Simulation summary

crystal, space group, system, method, remark, result
CrB-type SiY, Cmcm, "Pt replacing Y, 6.25% Pt substitution", DFT-r2SCAN, -, lattice parameter a 4.264 Å; lattice parameter b 10.53 Å; lattice parameter c 3.821 Å; avg. dopant–NN distance (7 neighbors) 3.053 Å; volumetric strain based on volume per atom -1.247 %
tetragonal Nb₂NiPt, I4/mmm, "neutral Nb vacancy, supercell size: 36 atoms, reference: pure elements", MS-B86bl, doubtful: it includes the strain energy of another functional's geometry, defect formation energy 2.39 eV
cubic O₇V₂Zr, Pa3̄, -, r²SCAN+D3(BJ), -, formation energy -2.86 eV/atom
orthorhombic As₂BaMgSr (110) surface, Cmc2₁, 13.1 Å thin film, DFT-PBEsol, -, CBM depth below vacuum 2.01 eV
tetragonal Cd₂SSe, I4₁/amd, "neutral Se vacancy, cell size N_atoms = 32", DFT-r2SCAN, -, average nearest-neighbor outward relaxation at the defect site 0.069 Å; maximum displacement of a host atom from its unrelaxed position 0.154 Å
rhombohedral Al₄Ge₂RhY, R3̄m, "neutral antisite Rh on the Ge sublattice, supercell size: 32 atoms, reference: pure elements", DFT-r2SCAN, -, defect formation energy 0.34 eV
TaNb2VN4, P-6m2, "(11-20) surface, 7.2 Å film", DFT-r2SCAN, doubtful, work function φ 4.12 eV
hexagonal AsSe₃Sn, P6₃mc, "sheet, number of layers: 2", DFT-r2SCAN, -, calculated electronic band gap 0.00 eV
hexagonal Ba₃CrN₃, P6₃/m, "C replacing N, 1 out of 12", DFT-r2SCAN, -, substitution energy 2.31 eV
monoclinic Ga₂STe, C2/m, -, HSE06+D3, -, lattice parameter a 17.01 Å; lattice parameter b 3.850 Å; lattice parameter c 6.609 Å; ρ 4.599 g cm⁻³; avg. NN distance r_NN 2.422 Å; conventional unit cell angle β 93.56 degrees
monoclinic AsBi₅Sb₂Se₄Te₈, Pm, -, rev-vdW-DF2, -, formation energy -0.20 eV/atom
rhombohedral CuNO₃, R3̄c, "Si replacing N, 1 out of 8", DFT-PBEsol, -, substitution energy -5.62 eV
tetragonal Pt₄Ta, I4/m, -, DFT-HSE06, -, calculated electronic band gap 0.00 eV
BrHSZr, -, "neutral Br vacancy in a sheet, supercell size: 48 atoms, reference: pure elements", PET-OMat-S (machine-learned potential), -, defect formation energy 2.66 eV
YNbSi, I4/mmm, "(100) surface, 5.9 Å film", DFT-r2SCAN, -, work function φ 3.67 eV
BiSbSe3, Pmn21, "sheet, 3 layers", HSE06+D3(BJ), -, calculated minimum vertical band gap 1.519 eV; hole conductivity effective mass (directional harmonic mean) 0.646 m0